Calculated properties

Zr$_{2}$SnSSe$_{5}$ (space group P3m1) was studied in HSE06+D3(BJ), where its E$_{f}$ equals -1.23 eV atom⁻¹.

In experiments on SnO2 (tetragonal, P42/mnm), the formation enthalpy is -577.63 kJ/mol (298 K). Within DFT-r2SCAN, SnO2 (space group C2/m) is found to have an E$_{f}$ of -1.80 eV atom⁻¹.

Hf$_{4}$AlC$_{2}$Te (space group P$\bar{6}$m2) was studied in LAK, where its E$_{f}$ equals -0.75 eV atom⁻¹.

NiAl$_{5}$ (space group C2/m) was studied in DFT-HSE06, where its E$_{f}$ equals -0.14 eV atom⁻¹.

Sn2PtSe6 (space group P-3m1) was studied in SCAN+rVV10, where its E$_{f}$ equals -0.40 eV atom⁻¹.

Within rMS-RPBEl, NaSr$_{2}$AsO (space group P4/mmm) is found to have an E$_{f}$ of -1.52 eV atom⁻¹.

HfPt$_{2}$Ni (space group P4/mmm) was studied in DFT-PBEsol, where its E$_{f}$ equals -0.94 eV atom⁻¹.

Within PBEsol+D3, Cu$_{2}$HgSiSTe$_{2}$Se (space group Cm) (remark: doubtful: it includes the strain energy of another functional's geometry) is found to have an E$_{f}$ of -0.18 eV atom⁻¹.

Within rMS-RPBEl, SrPtZn (space group P4/nmm) (remark: doubtful: it includes the strain energy of another functional's geometry) is found to have an E$_{f}$ of -0.61 eV atom⁻¹.

Within DFT-r2SCAN, CaIn2S4 (space group Cccm) is found to have an E$_{f}$ of -1.23 eV atom⁻¹.

Within DFT-PBEsol, Cd$_{2}$ZnSe$_{3}$ (space group Cc) is found to have an E$_{f}$ of -0.60 eV atom⁻¹.

TaWS$_{4}$ (space group P$\bar{6}$m2) was studied in r²SCAN+rVV10 (remark: doubtful: it includes the strain energy of another functional's geometry), where its E$_{f}$ equals -1.10 eV atom⁻¹.

BaGa2O4 (space group Fd-3m) was studied in DFT (LDA) (remark: doubtful: it includes the strain energy of another functional's geometry), where its E$_{f}$ equals -2.20 eV atom⁻¹.

RuNiIr (space group I4mm) was studied in DFT-r2SCAN, where its E$_{f}$ equals 0.08 eV atom⁻¹.

Cs$_{2}$MgCl$_{4}$ (space group I4/mmm) was studied in BLYP+D3(BJ), where its E$_{f}$ equals -2.34 eV atom⁻¹.

CdZn$_{3}$Te$_{2}$Se$_{2}$ (space group Amm2) was studied in DFT-r2SCAN, where its E$_{f}$ equals -0.66 eV atom⁻¹.